niobium carbide (NbC) (Fm-3m), nickel diffusion by exchange with a vacancy, substituting for C, as a complex with a vacant C site | optB86b-vdW on r²SCAN geometries (remark: the same calculation in r2SCAN missed its lab check) | activation energy of diffusion at a fixed vacancy concentration 2.63 eV
RuTi (Pm-3m), palladium diffusion by exchange with a vacancy, substituting for Ru, as a complex with a vacant Ru site | PBEsol on r²SCAN geometries (remark: the same calculation in r2SCAN missed its lab check; an upper bound) | activation energy of diffusion at a fixed vacancy concentration 3.91 eV
tungsten carbide (WC) (P-6m2), antimony diffusion by exchange with a vacancy, substituting for W, as a complex with a vacant W site | PBEsol on r²SCAN geometries (remark: the same calculation in r2SCAN missed its lab check) | activation energy of diffusion at a fixed vacancy concentration 3.48 eV
titanium diboride (TiB$_{2}$) (P6/mmm), platinum diffusion by exchange with a vacancy, substituting for Ti, as a complex with a vacant Ti site | optB86b-vdW on r²SCAN geometries (remark: the same calculation in r2SCAN missed its lab check; may not be converged with the cell's size) | activation energy of diffusion at a fixed vacancy concentration 4.59 eV
ditantalum nitride (Ta$_{2}$N) (P-31m), bismuth diffusion by exchange with a vacancy, substituting for Ta, as a complex with a vacant Ta site | PBEsol on r²SCAN geometries (remark: the same calculation in r2SCAN missed its lab check) | activation energy of diffusion at a fixed vacancy concentration 2.85 eV
titanium silicon carbide (Ti$_{3}$SiC$_{2}$) (P6$_{3}$/mmc), lithium diffusion by exchange with a vacancy, substituting for Si, as a complex with a vacant Si site | DFT (r2SCAN) (remark: this method missed its lab check) | activation energy of diffusion at a fixed vacancy concentration 0.96 eV
Pd2Si (P-62m), Cr migration by the vacancy mechanism, on Pd's site, paired with a vacancy of Pd | optB86b-vdW on r²SCAN geometries (remark: the same calculation in r2SCAN missed its lab check) | activation energy of diffusion at a fixed vacancy concentration 1.11 eV
ScAl (Pm-3m), antimony diffusion by exchange with a vacancy, substituting for Al, as a complex with a vacant Al site | PBEsol on r²SCAN geometries (remark: the same calculation in r2SCAN missed its lab check; the whole cell distorts, so it may depend on the cell's size; an upper bound) | activation energy of diffusion at a fixed vacancy concentration 2.21 eV
Ni$_{2}$Al$_{3}$ (P-3m1), iridium diffusion by exchange with a vacancy, substituting for Ni, as a complex with a vacant Ni site | RPBE on r²SCAN geometries (remark: the same calculation in r2SCAN missed its lab check) | activation energy of diffusion at a fixed vacancy concentration 2.85 eV